We ran HSE06 on r2SCAN geometries on an In atom (neighbours O at 2.03, 2.08, 2.18 and 2.23 Å; H at 1.94 Å; nearest metal In at 3.06 Å; 1.94 Å from the defect) at an O vacancy holding one H (charge +1; as H on metal; the missing O was bonded to 4 In; nearest metals In at 2.2 Å, In at 2.3 Å, In at 2.5 Å, In at 2.5 Å and Ga at 3.5 Å) in low-density a-InGaZnO4 model with ρ = 5.53 g·cm⁻³ (remark: such values missed their lab check, which had only other elements; a learned potential made the glass) and found that its quadrupole coupling C_Q of ¹¹⁵In is -256 MHz and its field-gradient asymmetry η is 0.82.
When an In atom (bonded to 5 O; 3.65 Å from the defect) at an O vacancy (charge 0; the missing O was bonded to 2 In, 1 Ga and 1 Zn; nearest metals In at 1.7 Å, Zn at 1.9 Å, In at 2.5 Å, Ga at 2.6 Å and Zn at 3.5 Å) in amorphous In-Ga-Zn oxide (In:Ga:Zn = 4:2:3) is calculated with LAK on r2SCAN geometries (remark: such values missed their lab check, which had only other elements; a learned potential made the glass; it may ionize in a larger cell), the quadrupole coupling C_Q of ¹¹⁵In is -209 MHz.
We ran HSE06 on r2SCAN geometries on an In atom (bonded to 5 O; 3.63 Å from the defect) at interstitial H (charge -1; as a hydroxyl; nearest metals Zn at 2.5 Å, Zn at 2.6 Å, Ga at 2.7 Å, In at 2.8 Å and Ga at 3.0 Å) in In-Ga-Zn oxide (amorphous, 2:1:1 metal atomic ratio) (remark: such values missed their lab check, which had only other elements; a learned potential made the glass; the structure isn't a minimum in HSE06; metals trap two of the electrons, and in HSE06 such forms are almost never as stable as charge +1; includes a lasting rearrangement of the glass; the sign means little, as η is near 1) and found that its quadrupole coupling C_Q of ¹¹⁵In is 179 MHz.
We ran LAK on r2SCAN geometries on an In atom (bonded to 5 O; 2.96 Å from the defect) at an O vacancy (charge 0; the missing O was bonded to 1 Ga and 2 Zn; nearest metals Ga at 1.6 Å, Zn at 1.7 Å, Zn at 1.8 Å, In at 3.0 Å and Ga at 3.4 Å) in amorphous In-Ga-Zn oxide (In:Ga:Zn = 5:1:3) (remark: such values missed their lab check, which had only other elements; a learned potential made the glass) and found that its quadrupole coupling C_Q of ¹¹⁵In is 299 MHz.